DFT results

1. NaKS [P4/nmm]: HSE06 density 1.844 g/cm³, mean distance to the nearest neighbour 2.806 Å, lattice constant a 4.674 Å, lattice constant c 7.762 Å, mean distance from the K site to its 4 nearest neighbours 3.086 Å
2. Zr2WN3 [Immm]: r2SCAN density 9.960 g/cm³, mean distance to the nearest neighbour 2.223 Å, lattice constant a 3.158 Å, lattice constant b 4.506 Å, lattice constant c 9.568 Å, mean distance from the W site to its 6 nearest neighbours 2.247 Å
3. TiSn2Se6 [C2/m]: r2SCAN+D3(BJ) density 5.575 g/cm³, mean distance to the nearest neighbour 2.634 Å, lattice constant a 13.86 Å, lattice constant b 3.737 Å, lattice constant c 9.069 Å, β of the conventional cell 105.6 °
4. Ca2ZnAuN [P4/mmm]: r2SCAN density 6.268 g/cm³, mean distance to the nearest neighbour 2.392 Å, lattice constant a 4.921 Å, lattice constant c 3.900 Å, mean distance from the Zn site to its 2 nearest neighbours 1.950 Å